Computed values

compound, space group, functional, shear modulus [GPa], Young's modulus [GPa]
Zn₁₁SiTe₈Se₄, P1, r²SCAN+rVV10, 23, 59
Ga2BiSb, I-42d, r²SCAN+rVV10, 30, 75